Compound, System, Theory, Remark, Result
Al diffusion along the coincidence interface of Ru(0001) with Ta-terminated WC-type TaN(0001), "near-coincidence 16:13 cell, rotated through 13.9°, TaN layer under 2.2% and 2.2% in-plane strain", r²SCAN, this method missed its lab check; an idealized interface, energy difference between substitutional Al and the most stable state of Al there 0.00 eV; energy of the Al–vacancy complex on Ru sites above the most stable Al configuration there 1.31 eV
Al diffusion along the coincidence interface of Cu(111) with Ru(0001), "13:12 surface cells in registry, relative rotation 16.1°, ruthenium strained by -2.7% and -2.7%", PBEsol, the same calculation in r2SCAN missed its lab check; an idealized interface, energy difference between substitutional Al and the most stable state of Al there 0.00 eV; energy of the Al–vacancy complex on Cu sites above the most stable Al configuration there 0.83 eV; relative stability of the Al interstitial/interstitialcy (energy above the lowest-energy Al state there) 2.12 eV